First-principles data

cubic Ir2Cd2O7 (space group Fd-3m), (211) surface plane by r2SCAN+rVV10 → surface formation energy 1.82 J/m2
cubic Ni6Ho3Si2 (space group Im-3m) by DFT-r2SCAN → shear modulus 77 GPa, Young's modulus 193 GPa
monoclinic Ga3PdZr2 (space group Cm), (001) surface plane by DFT-r2SCAN → surface formation energy 1.50 J/m2
orthorhombic ZrGe (space group Cmcm), (111) surface plane by DFT-r2SCAN → E_vac − EF 4.12 eV
triclinic TeSe3O (space group P1), (001) surface plane by r2SCAN+rVV10 → surface formation energy 0.24 J/m2
trigonal Ti3HfC2 (space group P-3m1) by DFT-r2SCAN → V/N 14.1 Å^3/atom
orthorhombic SnTiO4 (space group Cmmm) by r2SCAN+rVV10 → bulk modulus B 226 GPa
MgP2 (space group Pna21), Al on P's site by r2SCAN, against HSE06's band edges → EC − ED 1.49 eV, acceptor level position above Ev 1.53 eV, depth ΔE of the deepest defect level from the closer of Ec and Ev 0.56 eV, defect emission peak energy 1.16 eV, defect capture barrier Eb (classical) 1.05 eV